First-principles data

r2SCAN+rVV10 predicts that YCu₂Ga₃ (P6/mmm) has a formation energy per atom of -0.44 eV per atom. r2SCAN predicts that V₅GaC₂(012) (Immm) has a surface energy of 2.72 J m-2. r2SCAN predicts that strontium metavanadate (Pnma) has a shear elastic modulus of 45 GPa and an E of 116 GPa. r2SCAN+rVV10 gives SbAs3Se6 (P21) a bulk modulus B_0 of 20 GPa. r2SCAN predicts that Fe₃CoIn (Cm) has a net magnetic moment μ of 1.97 Bohr magnetons per atom. r2SCAN gives ScRhAl(112) (Pnma) a vacuum work function of 3.90 eV. r2SCAN predicts that Cd₂SnSiN₄ (Pmn2₁) has a formation energy per atom of -0.26 eV per atom. r2SCAN gives an interstitial B atom (Bᵢ) in TaGe (P2₁3) a binding energy E_b of one inserted B atom of -1.19 eV, a change in cell volume induced by one extra boron atom of 3.5 Å^3 and a change in total cell magnetisation on addition of one boron atom of 0.00 μ_B. r2SCAN predicts that Fe₂MnAl(112) (I4/mmm) has a vacuum work function of 4.65 eV. r2SCAN predicts that Gd₇MnSc₈O₁₆ (R3̄m) has a mean atomic volume of 17.1 A^3/atom. HSE06 predicts that GaZr₇Mo₈O₃₂ (C2) has a max. atomic moment of 1.19 μ_B, a saturation magnetic polarisation J_s of 0.35 T and a ferromagnetic stabilization energy relative to the lowest competing magnetic order of 2 meV per magnetic atom. r2SCAN predicts that the (001) surface of Sr4IrZn3 (Pmm2) has a ΔE_H₂O* (r2SCAN) of -0.79 eV, a ΔE_NH₃* (r2SCAN) of -0.64 eV and a H₂O adsorption energy minus NH₃ adsorption energy with the r2SCAN meta-GGA functional of -0.144 eV. HSE06 gives Cu₂HgGeTe₃S (Cm) a formation energy per atom of -0.26 eV per atom. the RPA on a reaction (on r2SCAN's orbitals, with some energies from r2SCAN) gives Pt₂Cu₃ (R3̄m) (reaction: uptake_O2) (remark: from its rivals) a −ΔE_RPA for O₂ uptake of 2.60 eV per molecule. r2SCAN gives Pd₄Au₃ (Immm) (remark: +0.35 eV on another face) a ΔE_OH* (r2SCAN) of 0.66 eV. r2SCAN predicts that Zr4BN3 (C2/m) (no spin) has a mean atomic volume of 12.7 A^3/atom. r2SCAN gives alpha-cobalt(II) metavanadate (C2/m) a shear elastic modulus of 39 GPa and an E of 94 GPa. r2SCAN gives Ti₆Rh₇Al₁₆ (Fm3̄m) a ρ of 5.47 g/cc, a ΔE vs. competing phases of 19 meV per atom, an atomisation energy per atom of 5.07 eV per atom and a density of states at the Fermi level of 0.54 per eV per atom. HSE06 gives Ag₂AlBSe₄ (I4̄) a theoretical energy band gap of 2.35 eV. HSE06 gives K₂CuSb (Cmcm) a theoretical direct gap E_g^dir of 1.97 eV and a theoretical band gap in the presence of spin-orbit coupling of 1.75 eV. r2SCAN+rVV10 predicts that La₃SiCl₃ (I4₁32) has a formation energy per atom of -1.99 eV per atom. DD-r2SCANH with spin-orbit coupling predicts that NaTi2(AsO4)3 (R-3c) has a theoretical energy band gap of 5.63 eV. r2SCAN gives LaGaTe₂ (Pmc2₁) a ρ of 6.05 g/cc, a ΔE vs. competing phases of 57 meV per atom, an atomisation energy per atom of 4.06 eV per atom and a density of states at the Fermi level of 0.09 per eV per atom. r2SCAN predicts that La₂Ir₃Ge₅ (Ibam) has a formation energy per atom of -0.83 eV per atom. HSE06 with spin-orbit coupling where it matters, at 300 K predicts that BaCu₂O₂ (I4₁/amd) has a m*_DOS,e (HSE06) of 0.42 m0. r2SCAN predicts that MnCo₄Ga₃ (Fmm2) has a theoretical energy band gap of 0.00 eV. r2SCAN gives Hf₄RuCu(102) (P4/mmm) a surface energy of 2.14 J m-2. HSE06 gives HfP₂S₆ (Fdd2) a theoretical energy band gap of 3.34 eV. r2SCAN+rVV10 gives the (112̄0) facet of Ga₃O₃(PO₄) (R3m) a surface energy of 2.13 J m-2. r2SCAN predicts that Cd8Zn3RuTe12 (P1) has a net magnetic moment μ of 0.00 Bohr magnetons per atom. B3LYP predicts that La₇Ag₈ScO₁₆ (R3̄m) has a mean atomic volume of 19.3 A^3/atom. HSE06+D3 gives TlNdTe4 (P4/nbm) (remark: 4f levels left out) a theoretical energy band gap of 0.55 eV.